Computed values

## Zr-for-Ni substitution at the Σ5 (210)[001] symmetric tilt grain boundary in NiAl of CsCl type, 0.73 nm² per solute atom
r2SCAN results
remark: not checked against measurements; a lower, rearranged form isn't counted
segregation energy at the most stable site, relative to a substitutional site in bulk NiAl (negative = favorable segregation): -1.64 eV